When pseudomorphic Nb on monolayer WS2 (2 monolayers) is calculated with r²SCAN+rVV10, the work function is 4.20 eV, the shortest distance from the first layer to substrate S is 2.51 Å, the Bader charge per atom of the first layer is 0.56 e, the magnitude of the top layer's Hirshfeld spin moment per atom is 0.48 μB and the top layer's d-band centre relative to the Fermi level is 0.85 eV. We ran r²SCAN+rVV10 on the clean Mo(100) surface after uptake of 7.6 S atoms/nm² (0.79 nm² cell) (remark: r2SCAN+rVV10's magnetism here may be an artefact; this method missed its lab check on level shifts) and found that its work function is 4.53 eV and its change in work function from the unmodified surface is 0.38 eV. When a free-standing 1.05 nm thick (110) film of intermetallic RuAl in Pm$\bar{3}$m (5 atomic layers, with 7.9 Cl atoms/nm² adsorbed in an ordered layer on the top face) is calculated with r2SCAN meta-GGA (remark: this method missed its lab check on elements' work functions; magnetic here, unlike the bulk, perhaps spuriously), the work function (mean of the top and bottom faces) is 4.73 eV. We ran rev-vdW-DF2 on an adlayer of atomic H on Ru(0001) (1.02 nm² cell) and found that its work function (15.7 per nm²) is 5.20 eV, its mean Bader charge per adsorbate (15.7 per nm²) is -0.23 e, its work function (17.7 per nm²) is 5.10 eV, its mean Bader charge per adsorbate (17.7 per nm²) is -0.19 e, its work function (21.6 per nm²) is 4.93 eV and its mean Bader charge per adsorbate (21.6 per nm²) is -0.15 e. We ran rev-vdW-DF2 on NH$_{3}$* on Si-terminated tetragonal MoSi$_{2}$(112) (1.24 nm² cell) and found that its work function (0.8 per nm²) is 3.56 eV, its mean Bader charge per adsorbate (0.8 per nm²) is 0.03 e, its work function (3.2 per nm²) is 2.03 eV, its mean Bader charge per adsorbate (3.2 per nm²) is -0.08 e, its work function (4.8 per nm²) is 2.21 eV and its mean Bader charge per adsorbate (4.8 per nm²) is -0.17 e. We ran rev-vdW-DF2 on an adlayer of SiH on Ni-terminated δ-Ni2Si(100) (axes b < a < c) (1.05 nm² cell) and found that its work function (11.5 per nm²) is 4.38 eV and its mean Bader charge per adsorbate (11.5 per nm²) is 0.26 e. When an inhibitor layer of thiophene (bound by thiophene → C4H4S*) on bare (110) face of tungsten (1.48 nm² cell, 0.7 molecules per nm²) is calculated with r²SCAN+rVV10, the work function is 4.47 eV. When adsorbed SiF on the Co/Si-terminated (110) surface of CoSi$_{2}$ (1.21 nm² cell) is calculated with rev-vdW-DF2, the work function (7.4 per nm²) is 6.28 eV, the mean Bader charge per adsorbate (7.4 per nm²) is 0.07 e, the work function (9.9 per nm²) is 6.24 eV, the mean Bader charge per adsorbate (9.9 per nm²) is 0.16 e, the work function (10.7 per nm²) is 6.27 eV and the mean Bader charge per adsorbate (10.7 per nm²) is 0.15 e. When SiCl adlayer on Si-terminated Mo$_{5}$Si$_{3}$(110) (1.01 nm² cell) is calculated with rev-vdW-DF2, the work function (8.0 per nm²) is 5.62 eV, the mean Bader charge per adsorbate (8.0 per nm²) is -0.05 e, the work function (9.0 per nm²) is 5.60 eV and the mean Bader charge per adsorbate (9.0 per nm²) is -0.01 e. We ran rev-vdW-DF2//r²SCAN+rVV10 on a rearranged form of bare C54-TiSi2(001) (1.57 nm² cell) and found that its work function is 4.58 eV. We ran rev-vdW-DF2//r²SCAN+rVV10 on initially bare Cu(100), after adsorbing 23.7 O per nm² (1.01 nm² cell) (remark: a rebuilt layer, which a real surface needn't reach; its electronic state is in doubt; r2SCAN+rVV10 missed its lab check on level shifts; r2SCAN+rVV10's magnetism here may be an artefact) and found that its work function is 5.85 eV and its change in work function from the unmodified surface is 1.09 eV. We ran rev-vdW-DF2 on adsorbed layer of H atoms on Hf/N-terminated HfN(100) (1.03 nm² cell) (remark: lies above a mixture of thinner and denser layers in rev-vdW-DF2; the program warned about an electronic state) and found that its work function (7.8 per nm²) is 4.66 eV and its mean Bader charge per adsorbate (7.8 per nm²) is -0.52 e.